## ordered Sn0.25Ge0.375Si0.375 [P3m1, no. 156]
PBEsol results
remark: doubtful
C44: 31.71 GPa
Poisson's ratio (Hill): 0.330
Vickers hardness (empirical model): 3.909 GPa
speed of sound (longitudinal, polycrystalline): 4.709 km s⁻¹
transverse elastic wave velocity in the polycrystal: 2.373 km s⁻¹
Debye temperature from elastic constants: 273.3 K